First-principles data

Ta4Mn [No. 87]
functional: GGA-PBEsol
elastic constant C33: 322.0 GPa
elastic constant C44: 66.65 GPa
Poisson's ratio (Hill average): 0.367
longitudinal speed of sound in a polycrystal: 4.402 km/s
transverse speed of sound in a polycrystal: 2.019 km/s
elastic Debye temperature: 267.7 K

Ba3Ge2Si2 [No. 71], +1.5% (001) biaxial strain
functional: r²SCAN
density of states within about 0.2 eV of the Fermi level: 0.510 states/eV per atom
energy relative to the unstrained cell: 3.387 meV/atom
mean in-plane stress, positive in tension: 1.343 GPa